Calculated properties

| crystal | space group | method | formation energy [eV per atom] |
|---|---|---|---|
| CrGeS3 | R-3 | r2SCAN+rVV10 | -0.69 |
| CaMgBi2 | P4/nmm | r2SCAN+rVV10 | -0.64 |
| Ag2ZnSiTe4 | I-4 | HSE06 | -0.30 |
| Ag2BeSiTe4 | I-42m | r2SCAN | -0.14 |
| monoclinic AuAsS | P2_1/m | r2SCAN+rVV10 | -0.02 |
| FeB-type ZrGe | - | r2SCAN | -0.87 |
| rhombohedral Sc2GeTe4 | R-3m | r2SCAN+rVV10 | -0.97 |
| LiSrBi | Pnma | r2SCAN | -1.01 |